{"formula": "TiCoNi2Al2", "sg": "Amm2, #38", "xc": "r²SCAN+rVV10", "remark": "doubtful: it includes the strain energy of another functional's geometry", "formation energy per atom [eV per atom]": -0.44}
{"formula": "zinc-blende AlP", "sg": "F-43m, #216", "xc": "r²SCAN", "remark": "without LO-TO splitting", "maximum zone-center phonon frequency (no LO-TO splitting) [1/cm]": 440, "observed": "zone-centre TO phonon 54.6 meV (300 K)"}
{"formula": "fluorite-type SnO2", "sg": "Fm-3m, #225", "xc": "rSCAN", "remark": "doubtful: it includes the strain energy of another functional's geometry", "total energy with respect to the P3221 structure [meV atom⁻¹]": -160.7}
{"formula": "rock-salt InN", "xc": "r²SCAN", "G_H [GPa]": 106.3, "modulus of elasticity (Hill average) [GPa]": 267.7, "second-order elastic constant C11 [GPa]": 289.0, "second-order elastic constant C12 [GPa]": 133.9, "second-order elastic constant C44 [GPa]": 131.3}
{"formula": "wurtzite CdSe", "sg": "P63mc, #186", "case": "P = 2 GPa", "xc": "PBE", "electron effective mass m* [m_e]": 0.06, "observed": "CdSe (P63mc) at ambient pressure: electron mass 0.13 m_e (at Γ)"}
{"formula": "CuAg", "sg": "Pm-3m, #221", "xc": "r²SCAN", "DOS near E_F (about ±0.2 eV) [states/eV per atom]": 0.279, "average v_F [10⁵ m/s]": 13.08}
{"formula": "4H-GeC", "case": "-1% (0001) biaxial strain", "xc": "SCAN", "reciprocal of the direction-averaged inverse hole effective mass [m_e]": 0.433, "ΔE vs. the undeformed cell [meV atom⁻¹]": 4.549, "half-trace of the in-plane stress tensor (compression negative) [GPa]": -5.412}
{"formula": "SnPtS2Se2", "case": "two-dimensional structure", "xc": "HSEsol", "calculated lowest direct bandgap [eV]": 2.080}